Simulation summary

[PW91] ordered Sn0.25Ge0.25Si0.5O2 in P1, No. 1 (remark: doubtful: it includes the strain energy of another functional's geometry): mixing enthalpy with respect to C2 GeSiO4 and C2 SnSiO4 = -6.343 meV per atom